{"formula": "PdAl2", "sg": "Pnma", "case": "Li substituting for Pd, 1 in 8", "xc": "DFT (r2SCAN)", "average DOS within approximately ±0.4 eV of the Fermi level [states/eV per atom]": 0.231}
{"formula": "D019 Co3Pt", "sg": "P63/mmc", "xc": "r²SCAN+rVV10", "average DOS within approximately ±0.4 eV of the Fermi level [states/eV per atom]": 0.629, "spin polarization around the Fermi energy [%]": -58.79, "maximum spin magnetic moment on a single atom [Bohr magnetons]": 2.015}
{"formula": "D03 Cu3Al", "case": "Cr_Cu defect (next to 4 Al and 4 Cu), sublattice concentration 1/24", "xc": "r²SCAN+rVV10", "average DOS within approximately ±0.4 eV of the Fermi level [states/eV per atom]": 0.282, "spin polarization around the Fermi energy [%]": -6.88, "maximum spin magnetic moment on a single atom [Bohr magnetons]": 3.370}
{"formula": "Ca2MnAlO5", "sg": "Cm", "case": "Si substituting for Al, 1 in 4", "xc": "DFT (r2SCAN)", "average DOS within approximately ±0.4 eV of the Fermi level [states/eV per atom]": 0.035, "spin polarization around the Fermi energy [%]": 99.91, "net magnetic moment of the simulation cell (spin only) [Bohr magnetons]": 17, "maximum spin magnetic moment on a single atom [Bohr magnetons]": 3.618}
{"formula": "Rh3Cu3S8", "sg": "R-3m", "case": "neutral S vacancy (next to 2 Cu and 2 Rh), 28-atom cell", "xc": "DFT (PBEsol)", "average DOS within approximately ±0.4 eV of the Fermi level [states/eV per atom]": 0.553}
{"formula": "zirconium monosulfide", "sg": "P4/nmm", "case": "Br_S defect, sublattice concentration 1/16", "xc": "r²SCAN+rVV10", "average DOS within approximately ±0.4 eV of the Fermi level [states/eV per atom]": 0.546}
{"formula": "TiAl3N4", "sg": "I4/mmm", "xc": "rSCAN", "average DOS within approximately ±0.4 eV of the Fermi level [states/eV per atom]": 0.272}
{"formula": "magnesium chromium manganese oxide Mg6CrMnO8", "sg": "P4/mmm", "case": "neutral O_i defect, supercell of 32 atoms", "xc": "DFT (r2SCAN)", "average DOS within approximately ±0.4 eV of the Fermi level [states/eV per atom]": 0.043, "spin polarization around the Fermi energy [%]": 99.99, "net magnetic moment of the simulation cell (spin only) [Bohr magnetons]": 16, "maximum spin magnetic moment on a single atom [Bohr magnetons]": 4.221}
{"formula": "LaGa6Al intermetallic", "sg": "P4/mmm", "case": "neutral V_Al defect, supercell of 32 atoms", "xc": "HISS", "average DOS within approximately ±0.4 eV of the Fermi level [states/eV per atom]": 0.288}
{"formula": "Hf2TaNbC4", "sg": "I4/mmm", "case": "Si substituting for C (next to 4 Hf, 1 Nb and 1 Ta), 1 in 16", "xc": "DFT (PBEsol)", "average DOS within approximately ±0.4 eV of the Fermi level [states/eV per atom]": 0.295}
{"formula": "hcp In", "sg": "P63/mmc", "xc": "vdW-DF3-opt1", "average DOS within approximately ±0.4 eV of the Fermi level [states/eV per atom]": 0.461}
{"formula": "MgTi2O4 spinel", "sg": "Fd-3m", "case": "Ni_Ti defect, 25% Ni substitution", "xc": "PBEsol+U", "remark": "doubtful: the run may have ended in a false, metastable or unconverged electronic or spin state", "average DOS within approximately ±0.4 eV of the Fermi level [states/eV per atom]": 0.631, "net magnetic moment of the simulation cell (spin only) [Bohr magnetons]": 0.000, "maximum spin magnetic moment on a single atom [Bohr magnetons]": 0.000}
{"formula": "ZrSnS2Te2", "sg": "P3m1", "case": "Ga_Sn defect (next to 6 S), sublattice concentration 1/8", "xc": "HSE12s", "average DOS within approximately ±0.4 eV of the Fermi level [states/eV per atom]": 0.197}
{"formula": "Ta3Ru4Cu intermetallic", "sg": "Pmmm", "xc": "BEEF-vdW", "average DOS within approximately ±0.4 eV of the Fermi level [states/eV per atom]": 0.448}
{"formula": "calcium ruthenium phosphide CaRu2P2", "sg": "I4/mmm", "case": "Mg_Ca defect, sublattice concentration 1/5", "xc": "DFT (r2SCAN)", "average DOS within approximately ±0.4 eV of the Fermi level [states/eV per atom]": 0.294}
{"formula": "CaRhZn intermetallic", "sg": "C2/m", "xc": "hybrid DFT (HSE06)", "average DOS within approximately ±0.4 eV of the Fermi level [states/eV per atom]": 0.371}